ZnHg₃Te₄ (P4̄3m); PET-MAD-S 1.6 (machine-learned potential); ΔHf: -0.30 eV per atom
InCuSe₂ (R3̄m); optPBE-vdW; ΔHf: -0.28 eV per atom; vs experiment: InCuSe2 (I-42d): formation enthalpy = -200 kJ/mol
Na₂AgF₃ (Immm); SevenNet-l3i5+D3(BJ) (machine-learned potential); ΔHf: -2.21 eV per atom
Ag₂Pb₂S₃ (C2/m); rVV10 (remark: doubtful: it includes the strain energy of another functional's geometry); ΔHf: -0.36 eV per atom
Li2MgBr2Cl2 (Cmmm); PBEsol; ΔHf: -1.78 eV per atom
RbCuC2 (P4/mmm); r2SCAN; ΔHf: 0.18 eV per atom
RbScSnBr₆ (P312); r2SCAN+SOC; ΔHf: -1.72 eV per atom
TaW₂MoSi₈ (Cmmm); r2SCAN+SOC; ΔHf: -0.35 eV per atom
Sc₂TiN₂ (R3̄m); r2SCAN; ΔHf: -1.66 eV per atom
SbGa₂Al₃As₆ (P3m1); PET-OMat-S (machine-learned potential); ΔHf: -0.26 eV per atom
KBiS2 (P-3m1); SCAN; ΔHf: -0.88 eV per atom
Sr₂ZrTiO₆ (C2/m); MACE-MPA-0+D3(BJ) (machine-learned potential); ΔHf: -3.43 eV per atom
BiSb₃O₂Se₄ (Cm); r2SCAN; ΔHf: -0.56 eV per atom
BaSrMg4 (Imm2); r2SCAN+D3(BJ)+SOC; ΔHf: -0.03 eV per atom
SrLaAl₂Si₂ (P3̄m1); PET-OMAD-S (machine-learned potential); ΔHf: -0.49 eV per atom
Nb2Si (P-62m); WC (remark: doubtful: it includes the strain energy of another functional's geometry); ΔHf: -0.54 eV per atom